Simulation summary

Task: estimate the LDA result for the (010) surface of PbCdSnTe3 [Imm2] (9.4 Å film).
Answer: electron affinity 4.6 eV

Q: What does WC give for the (110) surface of RbKCdO2 [I4mm] (5.6 Å film)?
A: The electron affinity is 1.6 eV.

Task: estimate the PBEsol result for a (100) surface slab of Al2BP3 (thickness: approx. 7 Å, indexing: ordered cell, substitution: N for outermost P).
Answer: electron affinity 4.1 eV

Task: estimate the r2SCAN+rVV10 result for a free-standing 2D crystal of Sn2HfSiO6 [R3] (layer count 3) (remark: doubtful).
Answer: electron affinity 2.5 eV

Q: What does PBEsol give for the (1 1 0) face of indium copper oxide (InCu3O2) [Cmce] (thickness t = 6.9 Å)?
A: The electron affinity is 4.3 eV.

Q: What does HSE06 give for the (100) surface of Hg2Zn3S5 [Imm2] (3.9 Å film)?
A: The electron affinity is 3.5 eV.

Task: estimate the optB88-vdW result for the (0 0 1) face of magnesium hafnium oxide (MgHf2O5) [Cmcm] (thickness t = 10.4 Å).
Answer: electron affinity 1.7 eV

Task: estimate the HSE06 result for the (001) surface of GdLuO3 [Pnma] (5.6 Å film).
Answer: electron affinity 2.2 eV